Calculated properties

* amorphous SiOₓ with x = 1.75 (modelled as Si40O70), reaction Si-O + HCl → Si-Cl + H-O of one molecule with one Si-O bond, at one 1.63 Å bond picked as typical, with the attacked Si bonded to 4 O, and the leaving O to 2 Si at an angle of 137° to the bond: rev-vdW-DF2 on r2SCAN+rVV10 geometries (remark: barely checked against measurements; the glass is a bond-switching model; probably about 0.2 eV too low, to judge by coupled cluster on molecules) E(TS) − E(free molecule) − E(empty glass) 1.43 eV, ΔE‡ relative to the molecule's lowest minimum beside the bond 1.60 eV
* p-OSG (SiCOH) with 2 CH3 per 3 Si (cell composition Si<sub>27</sub>C<sub>18</sub>O<sub>45</sub>H<sub>54</sub>), reaction Si-O + CH3OH → Si-OCH3 + H-O of one molecule with one Si-O bond, attack on Si bonded to 3 O and 1 C, cleaving one typical 1.62 Å bond to O that bridges 2 Si at 150°: rev-vdW-DF2 on r2SCAN+rVV10 geometries (remark: barely checked against measurements; the glass is a bond-switching model; probably about 0.2 eV too low, to judge by coupled cluster on molecules) E(TS) − E(free molecule) − E(empty glass) 1.22 eV, ΔE‡ relative to the molecule's lowest minimum beside the bond 1.61 eV
* non-crystalline SiBCN with 8 atom % H (represented by Si<sub>28</sub>B<sub>24</sub>N<sub>54</sub>C<sub>8</sub>H<sub>10</sub>), reaction Si-N + CH3OH → Si-OCH3 + H-N of one molecule with one Si-N bond, a single typical 1.78 Å bond between the attacked Si (bound to 4 N) and the leaving N (bound to 3 Si, angles to the bond 111° and 122°): r2SCAN+rVV10 (remark: barely checked against measurements; the glass is a bond-switching model; other bonds change too; this glass's gap and easiest reactions may be those of defects; probably about 0.2 eV too low, to judge by coupled cluster on molecules) E(TS) − E(free molecule) − E(empty glass) 2.19 eV, ΔE‡ relative to the molecule's lowest minimum beside the bond 0.88 eV
* hydrogenated amorphous silicon carbonitride (SiCN:H) with 21% H (modelled as Si46N32C26H28), reaction Si-H + HBr → Si-Br + H2 of one molecule with one Si-H bond, lowest found in a search over such bonds: r2SCAN on r2SCAN+rVV10 geometries (remark: barely checked against measurements; the glass is a bond-switching model; this glass's gap and easiest reactions may be those of defects; probably about 0.2 eV too low, to judge by coupled cluster on molecules; the molecule may have easier ways to react) E(TS) − E(free molecule) − E(empty glass) 0.45 eV
* SiN:H (Si-rich, amorphous, H content 13 at.%, model Si<sub>52</sub>N<sub>56</sub>H<sub>16</sub>), reaction Si-H + NH3 → Si-NH2 + H2 of one molecule with one Si-H bond, at one 1.48 Å bond picked as typical, with the attacked Si bonded to H at 1.48, N at 1.75, N at 1.76 and Si at 2.25 Å, and the leaving H to 1 Si: PBE0-D3(BJ) on r2SCAN+rVV10 geometries (remark: barely checked against measurements; the glass is a bond-switching model; probably about 0.2 eV too low, to judge by coupled cluster on molecules) E(TS) − E(free molecule) − E(empty glass) 1.20 eV, ΔE‡ relative to the molecule's lowest minimum beside the bond 1.66 eV
* dried amorphous SiO2, with strained, exposed Si and 1.4 free OH per nm², reaction O-H* + SiH3(NiPr2) → O-SiH3* + HNiPr2 (first ligand exchange), 1.45 nm² cell: HSE06-D3(BJ)//r2SCAN+rVV10 with a CCSD(T) cluster correction (remark: r2SCAN+rVV10 missed its lab check on barriers; one patch of a glass that a learned potential made) transition state energy E<sub>TS</sub> referenced to the non-interacting reactants -0.62 eV, transition-state energy relative to the adsorbed products 0.98 eV, maximum rise in energy from any state to a later one on the full reaction and desorption profile 0.70 eV
* amorphous carbon-doped silicon oxide (SiCOH) with a methyl/Si molar ratio of one third (represented by Si<sub>30</sub>C<sub>10</sub>O<sub>55</sub>H<sub>30</sub>), reaction Si-CH3 + HBr → Si-Br + CH4 of one molecule with one Si-CH3 bond, arithmetic mean across 3 typical bonds: rev-vdW-DF2 on r2SCAN+rVV10 geometries (remark: barely checked against measurements; the glass is a bond-switching model; probably about 0.2 eV too low, to judge by coupled cluster on molecules) E(TS) − E(free molecule) − E(empty glass) 1.73 eV, ΔE‡ relative to the molecule's lowest minimum beside the bond 1.79 eV
* Hf<sub>2</sub>Si<sub>2</sub>O<sub>5</sub>N<sub>2</sub> in the amorphous state, reaction Hf-O + H2 → Hf-H + H-O of one molecule with one Hf-O bond, at one 1.96 Å bond picked for a low transition state, with the attacked Hf bonded to 4 O and 2 N, and the leaving O to 1 Si and 1 Hf at an angle of 131° to the bond: r2SCAN on r2SCAN+rVV10 geometries (remark: barely checked against measurements; a learned potential made the glass; probably about 0.2 eV too low, to judge by coupled cluster on molecules; the search is unsure in glasses with a metal; the attacked bond doesn't fully break) E(TS) − E(free molecule) − E(empty glass) 1.10 eV, ΔE‡ relative to the molecule's lowest minimum beside the bond 0.73 eV
* amorphous SiOₓ with x = 1.5 (modelled as Si44O66), reaction Si-O + NH3 → Si-NH2 + H-O of one molecule with one Si-O bond, at one 1.63 Å bond picked for a low transition state, with the attacked Si bonded to 3 O and 1 Si, and the leaving O to 2 Si at an angle of 157° to the bond: PBE0-D3(BJ) on r2SCAN+rVV10 geometries (remark: barely checked against measurements; the glass is a bond-switching model; probably about 0.2 eV too low, to judge by coupled cluster on molecules; the highest of 2 saddles; a higher saddle may lie on the way) E(TS) − E(free molecule) − E(empty glass) 0.86 eV, ΔE‡ relative to the molecule's lowest minimum beside the bond 1.22 eV
* BPSG with an atomic ratio B:P:Si = 3:2:14 (modeled as Si<sub>28</sub>B<sub>6</sub>P<sub>4</sub>O<sub>75</sub>), reaction Si-O + H2S → Si-SH + H-O of one molecule with one Si-O bond, arithmetic mean across 3 typical bonds: rev-vdW-DF2 on r2SCAN+rVV10 geometries (remark: barely checked against measurements; the glass is a bond-switching model; probably about 0.2 eV too low, to judge by coupled cluster on molecules) E(TS) − E(free molecule) − E(empty glass) 2.16 eV, ΔE‡ relative to the molecule's lowest minimum beside the bond 1.86 eV
* H:3C-SiC(001) (2×1 reconstruction), reaction NH2(g) + H* → NH3(g) (abstraction by a radical) at a surface Si atom, surface cell area 1.52 nm²: r2SCAN+rVV10 (remark: this method missed its lab check on barriers; a higher saddle may lie on the way) relative energy of the transition state (zero = separated reactants) -0.09 eV, barrier for the back reaction of the adsorbed products 1.11 eV
* H-free amorphous silicon oxycarbide with 9 at.% C (Si<sub>42</sub>C<sub>10</sub>O<sub>64</sub> model), reaction Si-O + CH3OH → Si-OCH3 + H-O of one molecule with one Si-O bond, minimum over the sampled bonds of this type: r2SCAN+rVV10 (remark: barely checked against measurements; the glass is a bond-switching model; probably about 0.2 eV too low, to judge by coupled cluster on molecules) E(TS) − E(free molecule) − E(empty glass) -0.49 eV
* amorphous Nb2O5, reaction Nb-O + HF → Nb-F + H-O of one molecule with one Nb-O bond, at one 2 Å bond picked as typical, with the attacked Nb bonded to 6 O, and the leaving O to 2 Nb at an angle of 163° to the bond: PBE0-D3(BJ) on r2SCAN+rVV10 geometries (remark: barely checked against measurements; a learned potential made the glass; other bonds change too; probably about 0.2 eV too low, to judge by coupled cluster on molecules; the search is unsure in glasses with a metal; the attacked bond doesn't fully break) E(TS) − E(free molecule) − E(empty glass) 0.58 eV
* TiSi<sub>2</sub>O<sub>6</sub> in the amorphous state, reaction Si-O + H2O → Si-OH + H-O of one molecule with one Si-O bond, minimum over the sampled bonds of this type: r2SCAN on r2SCAN+rVV10 geometries (remark: barely checked against measurements; a learned potential made the glass; probably about 0.2 eV too low, to judge by coupled cluster on molecules; the search is unsure in glasses with a metal; the attacked bond doesn't fully break) E(TS) − E(free molecule) − E(empty glass) 0.04 eV
* amorphous TeO2, reaction Te-O + H2O → Te-OH + H-O of one molecule with one Te-O bond, lowest found in a search over such bonds: PBE0-D3(BJ) on r2SCAN+rVV10 geometries (remark: barely checked against measurements; a learned potential made the glass; probably about 0.2 eV too low, to judge by coupled cluster on molecules; the molecule may have easier ways to react; a higher saddle may lie on the way) E(TS) − E(free molecule) − E(empty glass) 0.07 eV
* La<sub>2</sub>Hf<sub>2</sub>O<sub>7</sub> in the amorphous state, reaction Hf-O + NH3 → Hf-NH2 + H-O of one molecule with one Hf-O bond, at one typical 2.02 Å bond of the attacked HfO6 unit, leaving O shared by 2 Hf and 1 La, its other bonds at 104° and 138° to this one: r2SCAN on r2SCAN+rVV10 geometries (remark: barely checked against measurements; a learned potential made the glass; other bonds change too; probably about 0.2 eV too low, to judge by coupled cluster on molecules; the search is unsure in glasses with a metal; the attacked bond doesn't fully break) E(TS) − E(free molecule) − E(empty glass) 2.53 eV
* hydrogenated amorphous silicon carbide (SiC:H) with 42% H (modelled as Si40C44H60), reaction Si-C + H2S → Si-SH + H-C of one molecule with one Si-C bond, at one 1.86 Å bond picked as typical, with the attacked Si bonded to 1 H and 3 C, and the leaving C to 4 Si at angles of 95°, 104° and 109° to the bond: PBE0-D3(BJ) on r2SCAN+rVV10 geometries (remark: barely checked against measurements; the glass is a bond-switching model; probably about 0.2 eV too low, to judge by coupled cluster on molecules) E(TS) − E(free molecule) − E(empty glass) 3.11 eV, ΔE‡ relative to the molecule's lowest minimum beside the bond 2.84 eV
* amorphous C<sub>96</sub>H<sub>54</sub> (a-C:H, [H] = 36 at.%), reaction C=C + NH3 → C(NH2)-CH of one molecule with one C=C bond, at one 1.34 Å bond picked as typical, with the attacked C bonded to 1 H and 2 C, and the double bond's other C to 3 C at angles of 117° and 126° to the bond: rev-vdW-DF2 on r2SCAN+rVV10 geometries (remark: barely checked against measurements; the glass is a bond-switching model; probably about 0.2 eV too low, to judge by coupled cluster on molecules) E(TS) − E(free molecule) − E(empty glass) 3.20 eV, ΔE‡ relative to the molecule's lowest minimum beside the bond 2.44 eV
* GaF<sub>3</sub> (amorphous), ligand transfer F* + TiCl4 → Cl* + TiFCl3, which hands Cl to a top Ga atom (originally bonded to 5 F), surface unit cell of 1.39 nm²: RPBE//r2SCAN+rVV10 (remark: r2SCAN+rVV10 missed its lab check on barriers; a higher saddle may lie on the way; a lower path may exist; one site of one small amorphous model; the barrier may be largely the molecule's release from another site; the saddle may be that of another motion) apparent activation barrier relative to the separated reactants 0.17 eV, E<sub>TS</sub> − E<sub>products</sub>(ads) 0.06 eV
* Si<sub>4</sub>O<sub>5</sub>N<sub>2</sub> in the amorphous state, reaction Si-O + H2 → Si-H + H-O of one molecule with one Si-O bond, minimum over the sampled bonds of this type: r2SCAN+rVV10 (remark: barely checked against measurements; a learned potential made the glass; probably about 0.2 eV too low, to judge by coupled cluster on molecules) E(TS) − E(free molecule) − E(empty glass) 1.34 eV
* HfSiO<sub>4</sub> in the amorphous state, reaction Si-O + HCl → Si-Cl + H-O of one molecule with one Si-O bond, minimum over the sampled bonds of this type: r2SCAN+rVV10 (remark: barely checked against measurements; a learned potential made the glass; probably about 0.2 eV too low, to judge by coupled cluster on molecules; the search is unsure in glasses with a metal; the molecule may have easier ways to react; may be too high, as the bonds picked for it gave no value; the attacked bond doesn't fully break) E(TS) − E(free molecule) − E(empty glass) 1.72 eV
* amorphous InGaZnO4, reaction Zn-O + H2 → Zn-H + H-O of one molecule with one Zn-O bond, at one 1.99 Å bond picked as typical, with the attacked Zn bonded to 4 O, and the leaving O to 3 Zn and 1 In at angles of 107°, 108° and 126° to the bond: PBE0-D3(BJ) on r2SCAN+rVV10 geometries (remark: barely checked against measurements; a learned potential made the glass; other bonds change too; probably about 0.2 eV too low, to judge by coupled cluster on molecules; the search is unsure in glasses with a metal; reducing the cations instead may be far more favourable) E(TS) − E(free molecule) − E(empty glass) 1.54 eV, ΔE‡ relative to the molecule's lowest minimum beside the bond 0.78 eV
* Zn<sub>2</sub>SiO<sub>4</sub> in the amorphous state, reaction Zn-O + H2 → Zn-H + H-O of one molecule with one Zn-O bond, arithmetic mean across 3 typical bonds: r2SCAN+rVV10 (remark: barely checked against measurements; a learned potential made the glass; probably about 0.2 eV too low, to judge by coupled cluster on molecules; the search is unsure in glasses with a metal; reducing the cations instead may be far more favourable; at some sites a higher saddle may lie on the way) E(TS) − E(free molecule) − E(empty glass) 1.71 eV
* amorphous As2Se3, reaction As-Se + H2 → As-H + H-Se of one molecule with one As-Se bond, at one 2.67 Å bond picked for a low transition state, with the attacked As bonded to 3 Se, and the leaving Se to 2 As at an angle of 108° to the bond: rev-vdW-DF2 on r2SCAN+rVV10 geometries (remark: barely checked against measurements; a learned potential made the glass; probably about 0.2 eV too low, to judge by coupled cluster on molecules) E(TS) − E(free molecule) − E(empty glass) 1.19 eV, ΔE‡ relative to the molecule's lowest minimum beside the bond 0.86 eV
* ZnSnO<sub>3</sub> in the amorphous state, reaction Zn-O + H2O → Zn-OH + H-O of one molecule with one Zn-O bond, site: one bond selected for low TS energy, length: 2.01 Å, attacked Zn neighbours: 4 O, leaving O neighbours: 2 Sn + 1 Zn, angles to the bond at O: 98°, 132°: rev-vdW-DF2 on r2SCAN+rVV10 geometries (remark: barely checked against measurements; a learned potential made the glass; other bonds change too; probably about 0.2 eV too low, to judge by coupled cluster on molecules; the search is unsure in glasses with a metal; includes a lasting rearrangement of the glass) E(TS) − E(free molecule) − E(empty glass) 0.35 eV
* SnO<sub>2</sub> in the amorphous state, reaction Sn-O + H2 → Sn-H + H-O of one molecule with one Sn-O bond, at one 1.93 Å bond selected for low transition-state and product energies, attacked Sn coordinated by 5 O, leaving O by 2 Sn, Sn–O–Sn angle 128°: r2SCAN on r2SCAN+rVV10 geometries (remark: barely checked against measurements; a learned potential made the glass; probably about 0.2 eV too low, to judge by coupled cluster on molecules; the search is unsure in glasses with a metal; reducing the cations instead may be far more favourable; the attacked bond doesn't fully break) E(TS) − E(free molecule) − E(empty glass) 0.71 eV, ΔE‡ relative to the molecule's lowest minimum beside the bond 0.22 eV
* organosilicate glass (SiCOH) with CH2 as a quarter of its bridges (modelled as Si32C16O48H32), reaction Si-C + H2S → Si-SH + H-C of one molecule with one Si-C bond, at one 1.86 Å bond picked as typical, with the attacked Si bonded to 2 O and 2 C, and the leaving C to 2 H and 2 Si at angles of 107°, 110° and 115° to the bond: r2SCAN+rVV10 (remark: barely checked against measurements; the glass is a bond-switching model; probably about 0.2 eV too low, to judge by coupled cluster on molecules) E(TS) − E(free molecule) − E(empty glass) 2.52 eV, ΔE‡ relative to the molecule's lowest minimum beside the bond 3.00 eV
* amorphous La2Si2O7, reaction Si-O + HF → Si-F + H-O of one molecule with one Si-O bond, lowest found in a search over such bonds: PBE0-D3(BJ) on r2SCAN+rVV10 geometries (remark: barely checked against measurements; a learned potential made the glass; probably about 0.2 eV too low, to judge by coupled cluster on molecules; the search is unsure in glasses with a metal; the molecule may have easier ways to react; the attacked bond doesn't fully break) E(TS) − E(free molecule) − E(empty glass) -0.45 eV
* amorphous Al2SiO5, reaction Si-O + H2 → Si-H + H-O of one molecule with one Si-O bond, lowest found in a search over such bonds: r2SCAN on r2SCAN+rVV10 geometries (remark: barely checked against measurements; a learned potential made the glass; probably about 0.2 eV too low, to judge by coupled cluster on molecules; the search is unsure in glasses with a metal; the attacked bond doesn't fully break) E(TS) − E(free molecule) − E(empty glass) 1.58 eV
* a-Si<sub>3</sub>N<sub>4</sub> with 4.3 NH<sub>2</sub>/nm² and 4.3 NH/nm², etch step (*N)2SiF2 + HF(g) + H2O(g) → (*N)SiF3 + *NH + H2O(g) (HF breaking the Si-N back bond, with H2O as the proton's relay; once the site has reacted with 1 HF), fourfold-coordinated Si, initially 1.59/1.60 Å from its F neighbors and 1.71/1.73 Å from its N neighbors, 1.71 Å bond dissociates, 1.16 nm² simulation cell: RPBE//r2SCAN+rVV10 (remark: r2SCAN+rVV10 missed its lab check on barriers; its edge-sharing tetrahedra may be unusually reactive; one patch of a glass that a learned potential made; one site of one small amorphous model; the surface is metastable, as it has a lower form) transition state energy E<sub>TS</sub> referenced to the free reactants 0.93 eV, transition-state energy relative to the adsorbed products 1.51 eV
* GeSe in the amorphous state, reaction Ge-Ge + H2O → Ge-OH + H-Ge of one molecule with one Ge-Ge bond, one bond selected for low TS energy, r = 2.65 Å, CN(attacked Ge) = 2 Se + 2 Ge, CN(leaving Ge) = 2 Se + 2 Ge, angles to the bond at the leaving atom 99°, 108° and 140°: r2SCAN+rVV10 (remark: barely checked against measurements; a learned potential made the glass; probably about 0.2 eV too low, to judge by coupled cluster on molecules; the highest of 2 saddles) E(TS) − E(free molecule) − E(empty glass) 0.86 eV, ΔE‡ relative to the molecule's lowest minimum beside the bond 0.82 eV
* dimer-reconstructed Ge(100)-(2×1) surface with each dimer atom capped by one F, etch step (*Ge)GeF3 + Br(g) → *Ge• + GeBrF3(g) (Br• breaking the last Ge-Ge back bond; once the site has reacted with 2 F2), surface unit cell of 1.28 nm²: HSE06-D3(BJ)//r2SCAN+rVV10 with a ωB97M-V cluster correction (remark: r2SCAN+rVV10 missed its lab check on barriers; a barrierless path may exist; any barrier to the etchant's arrival is left out; its electronic state is in doubt; semilocal DFT tends to lower or remove radicals' barriers; the saddle covers only a later part of the step; without the halogen atom's spin-orbit coupling) apparent activation barrier relative to the separated reactants -1.08 eV